When ThCo2P2 (#129) is calculated with DFT-r2SCAN (remark: the magnetic order is undecided), the maximum local moment m_max is 0.91 μB, the net magnetization is 0.00 T, the modulus of the electron spin polarization P(E_F) is 0.00 % and the energy by which FM order is favored over the best competing order is -1 meV per magnetic atom.

When Ni9SiTe2 (#115) is calculated with DFT-r2SCAN (remark: the magnetic order is undecided), the maximum local moment m_max is 0.51 μB, the net magnetization is 0.24 T, the modulus of the electron spin polarization P(E_F) is 28 % and the energy by which FM order is favored over the best competing order is 0.0 meV per magnetic atom.

When NbPt6V3Te3Se9S8 (P3) is calculated with DFT-r2SCAN (remark: the magnetic order is undecided), the maximum local moment m_max is 1.21 μB, the net magnetization is 0.07 T, the modulus of the electron spin polarization P(E_F) is 58 % and the energy by which FM order is favored over the best competing order is 0.0 meV per magnetic atom.

We ran r²SCAN+rVV10 on Pb7LaGdTh7Cl48 (#143) (remark: the magnetic order is undecided) and found that its maximum local moment m_max is 6.95 μB, its net magnetization is 0.04 T and its energy by which FM order is favored over the best competing order is 0.0 meV per magnetic atom.

When La2GaOBrF (#63) is calculated with r²SCAN+rVV10 (remark: the magnetic order is undecided), the maximum local moment m_max is 0.04 μB, the net magnetization is 0.03 T and the modulus of the electron spin polarization P(E_F) is 26 %.

We ran DFT-r2SCAN on Sr2Ni3 (R-3m) (remark: the magnetic order is undecided) and found that its maximum local moment m_max is 0.38 μB, its net magnetization is 0.05 T, its modulus of the electron spin polarization P(E_F) is 35 % and its energy by which FM order is favored over the best competing order is 1 meV per magnetic atom.

When MnFeNi4Rh2 (#139) is calculated with DFT-r2SCAN, the maximum local moment m_max is 3.60 μB, the net magnetization is 1.34 T, the modulus of the electron spin polarization P(E_F) is 21 % and the energy by which FM order is favored over the best competing order is 76 meV per magnetic atom.

We ran r²SCAN+U on Ni7OsO8 (#42) and found that its maximum local moment m_max is 1.65 μB, its net magnetization is 0.00 T, its modulus of the electron spin polarization P(E_F) is 0.00 % and its energy by which FM order is favored over the best competing order is -61.8 meV per magnetic atom.